DFT (PBEsol) gives VRh7 (#225) (remark: without LO-TO splitting) an ω_max(Γ) of 265 1/cm.
SevenNet-0 (machine-learned potential) predicts that LaPdMnGe2 (#119) (+2% biaxial strain in the (110) plane) (remark: without LO-TO splitting) has an ω_max(Γ) of 175 1/cm.
PET-MAD-S 1.6 (machine-learned potential) gives B2 ruthenium aluminide (#221) (-1.5% biaxial strain in the (110) plane) (remark: without LO-TO splitting) an ω_max(Γ) of 353 1/cm.
PET-MAD-S 1.6 (machine-learned potential) gives GaAl2P2As (#119) (remark: without LO-TO splitting) an ω_max(Γ) of 444 1/cm.
DFT (PBEsol) gives Ti4BO (#10) (remark: without LO-TO splitting) an ω_max(Γ) of 679 1/cm.
DFT (PBEsol) gives Pd2Tl3 (#164) (remark: without LO-TO splitting) an ω_max(Γ) of 151 1/cm.
r2SCAN meta-GGA gives niobium digermanide (NbGe2) (#139) (on the lattice of WGe2) (remark: without LO-TO splitting) an ω_max(Γ) of 252 1/cm.
WC gives AuLaO2 (#166) (remark: without LO-TO splitting) an ω_max(Γ) of 630 1/cm.
HSE03 gives tetrataenite (NiFe) (remark: doubtful: it relaxed to a cell whose proportions differ from the given one's by over 8%; without LO-TO splitting) an ω_max(Γ) of 257 1/cm.
PET-OMat-S (machine-learned potential) predicts that Mo4C3 (#160) (remark: without LO-TO splitting) has an ω_max(Γ) of 674 1/cm.
r2SCAN meta-GGA predicts that chalcopyrite BeSiN2 (I-42d) (+1% biaxial strain in the (110) plane) (remark: without LO-TO splitting) has an ω_max(Γ) of 888 1/cm.
HSE06 hybrid DFT gives TaCoNiCu (#47) (on the lattice of TaRuNiCu) (remark: doubtful; without LO-TO splitting) an ω_max(Γ) of 232 1/cm.
r2SCAN meta-GGA gives HgZn3Se2Te2 (#160) (+2% uniaxial strain along [1-100]) (remark: without LO-TO splitting) an ω_max(Γ) of 219 1/cm.
GFN1-xTB (tight binding) gives ordered AlP0.75As0.25 (#115) (-1% biaxial strain in the (001) plane) (remark: without LO-TO splitting) an ω_max(Γ) of 428 1/cm.
r2SCAN meta-GGA gives Na2ScInCl6 (#146) (remark: without LO-TO splitting) an ω_max(Γ) of 280 1/cm.
DFT-LDA gives InBiO2 (R-3m) (remark: without LO-TO splitting) an ω_max(Γ) of 522 1/cm.
MACE-MPA-0 (machine-learned potential) predicts that VPdGa (#189) (remark: without LO-TO splitting) has an ω_max(Γ) of 200 1/cm.
DFT-LDA gives GaAl3N3P (Amm2) (remark: without LO-TO splitting) an ω_max(Γ) of 604 1/cm.
r2SCAN meta-GGA gives YCuMnGe2 (#119) (+1.5% uniaxial strain along [110], other dimensions held) (remark: without LO-TO splitting) an ω_max(Γ) of 255 1/cm.
DFT (PBEsol) predicts that BaCaZnAg (#38) (remark: without LO-TO splitting) has an ω_max(Γ) of 149 1/cm.
GFN1-xTB (tight binding) predicts that 2H graphite (carbon) (remark: without LO-TO splitting) has an ω_max(Γ) of 1511 1/cm. Experiment gives it a highest zone-centre phonon of 1587 cm⁻¹ (graphite, single crystal, E1u mode, infrared-active).
CHGNet 0.3.0 (machine-learned potential) predicts that V2Ni2PtPd (Pmm2) (-1.5% biaxial strain in the (100) plane) (remark: without LO-TO splitting) has an ω_max(Γ) of 218 1/cm.
r2SCAN meta-GGA predicts that SrHOI (#186) (-1% biaxial strain in the (0001) plane) (remark: without LO-TO splitting) has an ω_max(Γ) of 3716 1/cm.
HSE06 hybrid DFT gives Y4AsBiSb2 (Cmmm) (-3.6% biaxial strain in the (001) plane, other dimensions held) (remark: without LO-TO splitting) an ω_max(Γ) of 219 1/cm.
DFT (PBEsol) predicts that bismuth oxytelluride (Bi2O2Te) (#139) (remark: without LO-TO splitting) has an ω_max(Γ) of 395 1/cm.
DFT (PBEsol) gives BeCd2Te3 (#36) (remark: without LO-TO splitting) an ω_max(Γ) of 450 1/cm.
DFT (PBEsol) predicts that MoIr2Si2 (#164) (remark: without LO-TO splitting) has an ω_max(Γ) of 362 1/cm.
DFT (PBEsol) gives NbNi2 (#227) (remark: without LO-TO splitting) an ω_max(Γ) of 397 1/cm.
rVV10 predicts that ScSb2Se2S2Br (#12) (remark: without LO-TO splitting) has an ω_max(Γ) of 275 1/cm.
PET-OMat-S (machine-learned potential) predicts that La2Sn2Te (#166) (remark: without LO-TO splitting) has an ω_max(Γ) of 155 1/cm.
rVV10 gives Mg2ZnI6 (#12) (remark: without LO-TO splitting) an ω_max(Γ) of 236 1/cm.
r2SCAN meta-GGA predicts that GaAl3N4 (Amm2) (-1.5% biaxial strain in the (001) plane) (remark: without LO-TO splitting) has an ω_max(Γ) of 754 1/cm.